Bismuth as a solute on the (110) face of Mo (Im3̄m, No. 229) (Bi line density of one atom per 8.1 Å of ledge, unreconstructed vicinal (5 4 1̄) face with ledges along [11̄1] and terraces 11.5 Å across) was studied in RPBE on rescaled PBEsol geometries (remark: the same calculation in r2SCAN+rVV10 missed its lab check), where its E_terrace − E_step (total energies at the most stable site of each kind, positive if the step is preferred) equals 0.48 eV, its change in step energy per unit length on moving Bi from the terrace to the step equals -58 meV/Å, its log10 of the step-to-terrace site occupancy ratio (most stable site of each, dilute Boltzmann estimate at 25 °C) equals 8.0, its log10 of the step-to-terrace site occupancy ratio (most stable site of each, dilute Boltzmann estimate at 200 °C) equals 5.1 and its log10 of the step-to-terrace site occupancy ratio (most stable site of each, dilute Boltzmann estimate at 400 °C) equals 3.6.